Computed values

RPBE run on diffusion of zinc in bulk iridium (remark: the same calculation in r2SCAN missed its lab check) finished: migration energy of the Zn–vacancy pair on Ir sites = 2.33 eV